GGA-PBEsol predicts that the (11-20) surface of CoAl3 [R-3m] (5.6 Å film) has an average nearest-neighbor distance ⟨dNN⟩ of 2.454 Å, a slab thickness between the outermost nuclei of 4.397 Å and a shortest interatomic distance of 2.319 Å. PBE+D3(BJ) predicts that a sheet of γ-InSe [R3m] (2 layers) has an average nearest-neighbor distance ⟨dNN⟩ of 2.661 Å, a distance between the outermost atomic planes of 13.70 Å and an average layer spacing d_avg of 8.321 Å. GGA-PBE gives an orthorhombic N3Nb2Ta(010) slab [Amm2] (8.9 Å film) an average nearest-neighbor distance ⟨dNN⟩ of 2.159 Å, a slab thickness between the outermost nuclei of 7.242 Å and a shortest interatomic distance of 2.054 Å. DFT-LDA gives a monoclinic AlAs4Ga3(010) slab [Cm] (9.9 Å film) an average nearest-neighbor distance ⟨dNN⟩ of 2.418 Å, a slab thickness between the outermost nuclei of 8.358 Å and a shortest interatomic distance of 2.386 Å. PBE+D3(BJ) predicts that a freestanding sheet of monoclinic BrCY [C2/m] (2 layers) has an average nearest-neighbor distance ⟨dNN⟩ of 2.175 Å, a distance between the outermost atomic planes of 16.51 Å and an average layer spacing d_avg of 9.814 Å. GGA-PBEsol gives the (111) surface of L12 TaCo3 [Pm-3m] (4.1 Å film) an average nearest-neighbor distance ⟨dNN⟩ of 2.419 Å, a slab thickness between the outermost nuclei of 1.948 Å and a shortest interatomic distance of 2.419 Å. GGA-PBEsol gives a Mg2Sr Laves phase(10-10) slab (16.7 Å film) an average nearest-neighbor distance ⟨dNN⟩ of 3.315 Å, a slab thickness between the outermost nuclei of 14.87 Å and a shortest interatomic distance of 3.124 Å. GGA-PBE predicts that the (111) surface of L12 Fe3Pd [Pm-3m] (6.5 Å film) has an average nearest-neighbor distance ⟨dNN⟩ of 2.603 Å, a slab thickness between the outermost nuclei of 4.395 Å and a shortest interatomic distance of 2.587 Å. r2SCAN meta-GGA predicts that the (100) surface of Cd3SeS2 [Imm2] (6.3 Å film) has an average nearest-neighbor distance ⟨dNN⟩ of 2.508 Å, a slab thickness between the outermost nuclei of 4.654 Å and a shortest interatomic distance of 2.461 Å. GGA-PBEsol predicts that a K2NiF4-type barium orthostannate(001) slab (19.9 Å film) has an average nearest-neighbor distance ⟨dNN⟩ of 2.250 Å, a slab thickness between the outermost nuclei of 17.39 Å and a shortest interatomic distance of 2.048 Å. GGA-PBE predicts that the (100) surface of Ni2B [I4/mcm] (9.9 Å film) has an average nearest-neighbor distance ⟨dNN⟩ of 2.043 Å, a slab thickness between the outermost nuclei of 8.960 Å and a shortest interatomic distance of 1.955 Å. r²SCAN+D3(BJ) predicts that a sheet of W2S3Se [Pm] (1 layer) has an average nearest-neighbor distance ⟨dNN⟩ of 2.424 Å, a distance between the outermost atomic planes of 3.488 Å, an a of 3.205 Å and a length of lattice vector b of 11.08 Å. GGA-PBE predicts that the (010) surface of ZrTi5N6 [C2/m] (9.2 Å film) has an average nearest-neighbor distance ⟨dNN⟩ of 2.056 Å, a slab thickness between the outermost nuclei of 7.595 Å and a shortest interatomic distance of 2.010 Å. GGA-PBEsol predicts that the (100) face of scrutinyite (lead(IV) oxide) (5.1 Å film) has an average nearest-neighbor distance ⟨dNN⟩ of 2.050 Å, a slab thickness between the outermost nuclei of 4.688 Å and a shortest interatomic distance of 2.034 Å. GGA-PBE gives the (10-10) surface of HfTa2C3 [P-3m1] (5.5 Å film) an average nearest-neighbor distance ⟨dNN⟩ of 2.048 Å, a slab thickness between the outermost nuclei of 4.356 Å and a shortest interatomic distance of 1.990 Å.